DFT results

HSE06 + SOC gives holes in the valence band of tsumoite (bismuth monotelluride) a Seebeck coefficient S at T = 600 K and doping concentration 1e+18 cm⁻³ of 6 μV/K and a Seebeck coefficient S at T = 600 K and doping concentration 1e+21 cm⁻³ of 13 μV/K.
r²SCAN + SOC predicts that holes in the valence band of antiperovskite Sr<sub>3</sub>GeO [Pnma] (remark: The undoped crystal's own electrons and holes change the coefficient by 10 μV/K or more up to 10¹⁸ per cm³ at 600 K and up to 10¹⁹ at 900 K, and the second set's often at heavier doping and lower temperature too. Those values hang on the gap, and on giving electrons and holes the same relaxation time. r2SCAN usually makes a gap too narrow. HSE06 gives these bands a gap of 0.70 eV) has a Seebeck coefficient S at T = 600 K and doping concentration 1e+21 cm⁻³ of 57 μV/K.
HSE06 + SOC gives electrons in rhombohedral Bi2Te3 [R-3m] a Seebeck coefficient S at T = 600 K and doping concentration 1e+18 cm⁻³ of 0 μV/K.
HSE06 + SOC gives electrons as charge carriers in Ti<sub>3</sub>Pt<sub>4</sub>Sb<sub>4</sub> [I-42m] a Seebeck coefficient S at T = 600 K and doping concentration 1e+18 cm⁻³ of -694 μV/K, a Seebeck coefficient S at T = 600 K and doping concentration 1e+19 cm⁻³ of -496 μV/K, a Seebeck coefficient S at T = 600 K and doping concentration 1e+20 cm⁻³ of -305 μV/K and a Seebeck coefficient S at T = 600 K and doping concentration 1e+21 cm⁻³ of -147 μV/K.